Simulation summary

We ran HISS on Pd3Se2 (space group R32) and found that its density of states N(E) averaged over approximately E_F ± 0.4 eV is 0.290 states/eV per atom.